We ran HSE06 hybrid DFT on interstitial W in ZB AsGa (charge +1, spin 1/2, about C3v symmetry, nucleus: As with 4 Ga at 2.37 to 2.46 Å, 5.11 Å from the atom with the most spin) (remark: the isotropic part lacks core polarization; in a test radical the isotropic part was over 25% off the all-electron value) and found that its ⁷⁵As A-tensor principal value closest to zero is 52.2 MHz, its ⁷⁵As principal hyperfine coupling constant of intermediate magnitude is 52.2 MHz and its principal HFCC A(⁷⁵As), greatest in magnitude is 89.1 MHz.